Q: What does PBEsol give for the bcc W Σ13 (510)[001] symmetric tilt grain boundary containing O (one solute atom per 0.77 nm²) (remark: the same calculation in r2SCAN missed its lab check)?
A: The segregation energy from an interstitial site in bulk W (negative if bound) (most stable site) is -3.21 eV.